Ru(EtCp)2 adsorbed on Al-terminated RuAl(100) precovered with 1.9 CH3CH(CH2)CH3 per nm², surface cell area 1.61 nm²
functional: r2SCAN+rVV10//rev-vdW-DF2
remark: the same calculation in rev-vdW-DF2 missed its lab check on clean surfaces
adsorption energy (negative if bound): -1.17 eV
change in adsorption energy from the clean surface (positive if weaker): -0.38 eV

CH₃ on Al/Ir-terminated IrAl(110) with 3.9 preadsorbed Al atoms/nm², surface cell area 1.02 nm²
functional: rev-vdW-DF2
remark: this method missed its lab check on clean surfaces
adsorption energy (negative if bound): -2.94 eV
change in adsorption energy from the clean surface (positive if weaker): -0.90 eV

RuCp2 adsorbed on fluorinated wurtzite ZnO(0001), with 5.6 bridging F per nm², coverage 0.92 per nm², intact
functional: HSE06-D3//r2SCAN+rVV10
remark: not checked against measurements; the slab has an unscreened polarization field; a bond of the surface opens
adsorption energy (negative if bound): -1.24 eV

GaMe3 adsorbed on bare β-Si3N4(10-10), intact molecule, surface coverage 0.76 nm^-2
functional: ωB97M-V//r2SCAN+rVV10
remark: not checked against measurements; partly dissociated, with a bond stretched by over 18%; at best metastable, as a reacted form is lower in r2SCAN+rVV10
adsorption energy (negative if bound): -1.42 eV

MoO2Cl2 adsorbed on fluorinated bixbyite Y2O3(111), with 9.3 F per nm², coverage 0.52 per nm², intact
functional: RPBE-D3//r2SCAN+rVV10
remark: not checked against measurements; one of several forms of this termination
adsorption energy (negative if bound): -1.50 eV

ZrCp(NMe₂)₃ on the bare (0001) face of Ru, intact molecule, surface coverage 0.99 nm^-2
functional: vdW-DF2
remark: the same calculation in r2SCAN+rVV10 missed its lab check; partly dissociated, with a bond stretched by over 18%
adsorption energy (negative if bound): -1.05 eV

CH₃CH(CH₃)OH on Rh(111) in the presence of preadsorbed acac (1.9 ligands/nm²), 1.57 nm² cell, acac: acetylacetonate
functional: r2SCAN+rVV10//rev-vdW-DF2
remark: the same calculation in rev-vdW-DF2 missed its lab check on clean surfaces; the slab's lower magnetic state isn't used
adsorption energy (negative if bound): -1.33 eV

MoO₂(acac)2 adsorbed on Mo(110) precovered with 9.1 O per nm², 1.75 nm² cell, acac: acetylacetonate
functional: rev-vdW-DF2
remark: this method missed its lab check on clean surfaces
adsorption energy (negative if bound): -5.11 eV

MoCl₅ on the fluorinated (111) surface of bixbyite In₂O₃ carrying 3.4 bridging F atoms per nm², intact molecule, surface coverage 0.56 nm^-2
functional: RPBE-D3//r2SCAN+rVV10
remark: not checked against measurements; at best metastable, as a reacted form is lower in r2SCAN+rVV10; a bond of the surface opens
adsorption energy (negative if bound): -1.61 eV

Ir(acac)3 adsorbed on Ir(111) precovered with 23.0 B per nm², 1.61 nm² cell, acac: acetylacetonate
functional: r2SCAN+rVV10//rev-vdW-DF2
remark: the same calculation in rev-vdW-DF2 missed its lab check on clean surfaces; the layer has a lower arrangement that the search missed; the search may have missed a lower arrangement of the layer
adsorption energy (negative if bound): -2.23 eV

Al(N(CH3)2)3 adsorbed on Al-terminated θ-CuAl2(001) precovered with 21.9 Cu per nm², surface cell area 1.83 nm²
functional: rev-vdW-DF2
remark: this method missed its lab check on clean surfaces; the surface itself rearranges; the layer has a lower arrangement that the search missed; the layer is metastable
adsorption energy (negative if bound): -2.98 eV
change in adsorption energy from the clean surface (positive if weaker): -0.29 eV

GaMe3 adsorbed on AlN(0001), with three F for every four top Al atoms, intact molecule, surface coverage 1.00 nm^-2
functional: r2SCAN+rVV10
remark: not checked against measurements; the slab has an unscreened polarization field; at best metastable, as a reacted form is lower in r2SCAN+rVV10; a bond of the surface opens
adsorption energy (negative if bound): -2.43 eV

SiH3(NMe2) adsorbed on bare GaP(110), intact molecule, surface coverage 0.80 nm^-2
functional: RPBE-D3//r2SCAN+rVV10
remark: the same calculation in r2SCAN+rVV10 missed its lab check
adsorption energy (negative if bound): -0.72 eV

Si/Ti-terminated C54-TiSi₂(131) (axes a < b < c) with adsorbed cyclo[CH(SiCl₃)CHCHCHCH]
functional: optB88-vdW//rev-vdW-DF2
remark: the same calculation in rev-vdW-DF2 missed its lab check; some starts fell apart, so it may be short-lived
adsorption energy (negative if bound): -1.90 eV
formation energy (against HCl(g), SiH4(g), CH4(g) and H2(g)): 1.42 eV

W(CO)₆ adsorbed on H-terminated Ge(100)-(2×1) with one H per dimer atom, intact molecule, surface coverage 0.78 nm^-2
functional: HSE06-D3//r2SCAN+rVV10
remark: not checked against measurements
adsorption energy (negative if bound): -0.61 eV

NF₃ adsorbed at the bare (001) face of monoclinic HfO₂, intact molecule, surface coverage 0.95 nm^-2
functional: ωB97M-V//r2SCAN+rVV10
remark: not checked against measurements; the surface is metastable, as it has a lower form; at best metastable, as a reacted form is lower in r2SCAN+rVV10
adsorption energy (negative if bound): -0.38 eV